[r2SCAN+rVV10] metal-ferroelectric-metal stack of (001)-oriented Pca2_1 ZrO2 and Ni-terminated NiSi2(001) at zero bias, 8 cation planes thick, fluorite-type NiSi2 strained to fit the film, abrupt single-domain model, polarization counted from cubic fluorite, at the interface that the polarization points toward (remark: not checked against measurements; the electrode is strained by up to 5.8%): areal density of contacts from the film's O to the electrode's Ni = 7.5 per nm², shortest length of contacts from the film's O to the electrode's Ni = 1.92 Å, mean length of contacts from the film's O to the electrode's Ni = 1.92 Å, areal density of contacts from the film's Zr to the electrode's Ni = 30.0 per nm², shortest length of contacts from the film's Zr to the electrode's Ni = 2.93 Å, mean length of contacts from the film's Zr to the electrode's Ni = 3.16 Å
[hybrid DFT (HSE06)] model 3 of the SiO2/Si(001) interface, Si dangling bond (backed by three Si, a centre of the Pb family) with added NH2 near the interface, 0.9 Å from interface 1 on the Si side (remark: one site in one model; the site was built around H, so may be tight; a lower structure may be missing; not checked against measurements): passivation reaction energy (negative if exothermic) exchanging atoms with N2 molecules and H2 molecules (Fermi level at mid-gap of Si) = -2.21 eV, passivation reaction energy (negative if exothermic) from NH3, releasing 1/2 H2 (Fermi level at mid-gap of Si) = -1.10 eV
[r2SCAN ΔSCF on HSE06 geometries] amorphous HfO2 on amorphous Al2O3, Al atom (bonded to 4 O at 1.72 to 2.02 Å; 1.8 Å from the defect's centre; 1.6 Å into the amorphous Al2O3 from the interface) at an O vacancy (charge 0; 1.9 Å into the amorphous Al2O3 from the interface) in a stack (remark: atoms' shifts narrowly missed their lab check; one small model of the interface; the frozen core made Al's shifts 12% off in test molecules): core-level Al 2p binding-energy shift (relative to the same atom without the defect) = -0.75 eV
[PBEsol + defect scattering theory] AlCu (C2/m), Ti-for-Al substitution (Ti_{Al}), Al site, Wyckoff position 2d, β = 125° (remark: not checked against measurements): residual resistivity in the dilute limit (averaged over directions) = 26.3 μΩ cm per at.%